Calculated properties

Eu6SeO12 (space group No. 148) was studied in r2SCAN shifted to the HSE06 gap, where its refractive index at 589 nm (across c) equals 2.23 and its refractive index at 589 nm (along c) equals 2.11.

Dy3NS3 (space group No. 62) was studied in r2SCAN shifted to the HSE06 gap, where its refractive index at 589 nm (along a) equals 2.67, its refractive index at 589 nm (along b) equals 2.68 and its refractive index at 589 nm (along c) equals 2.66.

PbOsBr6 (space group No. 15) was studied in r2SCAN+rVV10 shifted to the HSE06 gap, where its refractive index at 589 nm (at 17° from c) equals 2.60, its refractive index at 589 nm (along b) equals 2.82 and its refractive index at 589 nm (at 23° from a) equals 3.42.

Ni(VO)2(PO4)2·4H2O (space group I4/m) was studied in r2SCAN+U shifted to the HSE06 gap, where its refractive index at 589 nm (across c) equals 1.66 and its refractive index at 589 nm (along c) equals 1.83.

Within r2SCAN+rVV10 shifted to the HSE06 gap, TlCdTeCl (space group P3m1) is found to have a refractive index at 589 nm (across c) of 2.82 and a refractive index at 589 nm (along c) of 2.45.

Within r2SCAN+rVV10 shifted to the HSE06 gap, LiBaLaS3 (space group Pnma) is found to have a refractive index at 589 nm (along a) of 2.45, a refractive index at 589 nm (along b) of 2.42 and a refractive index at 589 nm (along c) of 2.45.

Within r2SCAN+rVV10 shifted to the HSE06 gap, Rb3CeSc3Se8 (space group No. 166) is found to have a refractive index at 589 nm (across c) of 2.84 and a refractive index at 589 nm (along c) of 2.36.

Within r2SCAN shifted to the HSE06 gap, Ra2ReF8 (space group No. 12) is found to have a refractive index at 589 nm (along b) of 1.51, a refractive index at 589 nm (perpendicular to the ab plane) of 1.53 and a refractive index at 589 nm (along a) of 1.54.

Within r2SCAN+rVV10 shifted to the HSE06 gap, C34H22S4 (space group C2/m) is found to have a refractive index at 589 nm (at 34° from c) of 3.32, a refractive index at 589 nm (along b) of 0.03 and a refractive index at 589 nm (at 24° from a) of 1.69.

Within r2SCAN shifted to the HSE06 gap, Na3Zn2AuO6 (space group C2/m) is found to have a refractive index at 589 nm (perpendicular to the ab plane) of 2.10, a refractive index at 589 nm (along a) of 2.35 and a refractive index at 589 nm (along b) of 2.36.

K6NiSi2O8 (space group No. 2) was studied in r2SCAN+U shifted to the HSE06 gap, where its refractive index at 589 nm (at 38° from b) equals 1.58, its refractive index at 589 nm (at 37° from a) equals 1.58 and its refractive index at 589 nm (at 45° from c) equals 1.65.

RbAu(SO4)2 (space group No. 12) was studied in r2SCAN shifted to the HSE06 gap, where its refractive index at 589 nm (at 20° from c) equals 1.63, its refractive index at 589 nm (along b) equals 2.01 and its refractive index at 589 nm (at 48° from a) equals 2.03.

Ag2USb2S6 (space group No. 12) was studied in r2SCAN shifted to the HSE06 gap, where its refractive index at 589 nm (nearly perpendicular to the ab plane) equals 3.19, its refractive index at 589 nm (along b) equals 3.69 and its refractive index at 589 nm (at 10° from a) equals 4.61.

Within r2SCAN+rVV10 shifted to the HSE06 gap, CaPb2O2Cl2 (space group No. 12) is found to have a refractive index at 589 nm (at 12° from a) of 2.07, a refractive index at 589 nm (at 48° from c) of 2.09 and a refractive index at 589 nm (along b) of 2.14.

Within r2SCAN+rVV10 shifted to the HSE06 gap, KPuSe2 (space group R-3m) is found to have a refractive index at 589 nm (across c) of 2.60 and a refractive index at 589 nm (along c) of 2.19.

Within r2SCAN shifted to the HSE06 gap, CsGaSn2F8 (space group No. 2) is found to have a refractive index at 589 nm (at 41° from a) of 1.61, a refractive index at 589 nm (at 48° from b) of 1.66 and a refractive index at 589 nm (nearly perpendicular to the ab plane) of 1.88.

Within r2SCAN+U shifted to the HSE06 gap, SrAg2FeF8 (space group No. 10) is found to have a refractive index at 589 nm (along b) of 1.00, a refractive index at 589 nm (at 15° from a) of 1.62 and a refractive index at 589 nm (at 21° from c) of 1.78.

Within r2SCAN+U shifted to the HSE06 gap, Na5Fe3F14 (space group P21/c) is found to have a refractive index at 589 nm (along b) of 1.47, a refractive index at 589 nm (along a) of 1.47 and a refractive index at 589 nm (perpendicular to the ab plane) of 1.48.

Within r2SCAN+U+rVV10 shifted to the HSE06 gap, Mn3Ga2Cl8 (space group No. 12) is found to have a refractive index at 589 nm (along b) of 1.93, a refractive index at 589 nm (at 10° from c) of 1.94 and a refractive index at 589 nm (at 28° from a) of 1.97.

Rb3DyBi2Te6 (space group No. 12) was studied in r2SCAN+rVV10 shifted to the HSE06 gap, where its refractive index at 589 nm (perpendicular to the ab plane) equals 3.14, its refractive index at 589 nm (along a) equals 3.95 and its refractive index at 589 nm (along b) equals 3.96.

Within r2SCAN+U shifted to the HSE06 gap, BiNiIrO6 (space group No. 102) is found to have a refractive index at 589 nm (across c) of 3.93 and a refractive index at 589 nm (along c) of 3.99.

Within r2SCAN+U shifted to the HSE06 gap, NiMn2Fe3(PO4)6 (space group No. 1) is found to have a refractive index at 589 nm (at 17° from c) of 1.67, a refractive index at 589 nm (at 20° from a) of 2.07 and a refractive index at 589 nm (at 24° from b) of 2.53.

Within r2SCAN shifted to the HSE06 gap, Ca6Si2NH (space group No. 14) is found to have a refractive index at 589 nm (at 10° from a) of 3.96, a refractive index at 589 nm (along b) of 4.01 and a refractive index at 589 nm (at 25° from c) of 4.08.

Ba5Ir2O9 (space group P321) was studied in r2SCAN shifted to the HSE06 gap, where its refractive index at 589 nm (across c) equals 2.06 and its refractive index at 589 nm (along c) equals 2.90.